{"compound": "Ag2CdSiSe2Te2", "space_group": "C2, #5", "system": "Tl-for-Cd substitution, substitution level 1/4", "method": "hybrid DFT (HSE06)", "calculated gap between filled and empty levels [eV]": 0.000}
{"compound": "Mo3VS3Se5", "space_group": "P3m1, #156", "system": "Ti-for-Mo substitution (site 1 of 3), substitution level 1/9", "method": "DFT (r2SCAN)", "remark": "doubtful: it includes the strain energy of another functional's geometry", "substitution energy [eV]": -0.52}
{"compound": "PdSe6Cl2", "space_group": "P21/c, #14", "method": "r2SCAN+rVV10", "calculated widest gap near the Fermi level [eV]": 1.220, "calculated gap between filled and empty levels [eV]": 1.220}
{"compound": "MgTiAuAg", "space_group": "F-43m, #216", "system": "Cu-for-Ag substitution, substitution level 1/8", "method": "BEEF-vdW", "density of states within about 0.4 eV of the Fermi level [states/eV per atom]": 0.644}
{"compound": "In5Sb2PS3", "space_group": "Pmm2, #25", "method": "DFT-PBEsol", "remark": "doubtful: the gap is so narrow that the bands may be crossed or inverted", "calculated band gap [eV]": 0.07}
{"compound": "CuInSn(1 1 0) surface", "space_group": "F-43m, #216", "system": "film 13.4 angstroms in thickness", "method": "DFT-PBEsol", "density of states within about 0.2 eV of the Fermi level [states/eV per atom]": 0.335}
{"compound": "cobalt phosphosulfide(0 1 0) surface", "space_group": "Pmn21, #31", "system": "film 13.1 angstroms in thickness", "method": "DFT-PBEsol", "work function [eV]": 5.09}
{"compound": "Cs2PtH4(1 0 0) surface", "space_group": "P42/mnm, #136", "system": "film 9.1 angstroms in thickness", "method": "PET-OMAD-S+D3(BJ) (machine-learned potential)", "surface energy [J/m²]": 0.33}
{"compound": "Zr3CuAl3Si2", "space_group": "P31m, #157", "system": "Pb-for-Al substitution, substitution level 1/9", "method": "optB88-vdW", "density of states within about 0.4 eV of the Fermi level [states/eV per atom]": 0.416}
{"compound": "TiPdP(0 0 1) surface", "space_group": "Pnma, #62", "system": "film 3.6 angstroms in thickness", "method": "hybrid DFT (HSE06)", "calculated band gap [eV]": 0.00}
{"compound": "Ca2Mg6Y(10-10) surface", "space_group": "P6/mmm, #191", "system": "film 7.9 angstroms in thickness", "method": "r2SCAN+SOC", "remark": "doubtful", "density of states within about 0.2 eV of the Fermi level [states/eV per atom]": 1.010}
{"compound": "TaMo4Si3", "space_group": "C2/c, #15", "system": "neutral Si-site vacancy (next to 8 Mo and 2 Ta), 32-atom supercell, referenced to the pure elements", "method": "DFT (r2SCAN)", "defect formation energy [eV]": 3.11}
{"compound": "HfW4O12", "space_group": "I4/mmm, #139", "system": "Nb-for-W substitution, substitution level 1/16", "method": "DFT-PBEsol", "density of states within about 0.4 eV of the Fermi level [states/eV per atom]": 0.272}
{"compound": "BiSb2GaTe6", "space_group": "Cm, #8", "system": "sheet, 3 ML", "method": "r2SCAN+D3(BJ)", "ionization potential [eV]": 4.93}
{"compound": "Mg2Cd4SSe5", "space_group": "P1, #1", "method": "HLE17", "hole mass (harmonic mean over directions) [m_e]": 0.546}
{"compound": "Y6GaAs2(10-10) surface", "space_group": "P-62m, #189", "system": "film 20.3 angstroms in thickness", "method": "r2SCAN+SOC", "work function [eV]": 2.96}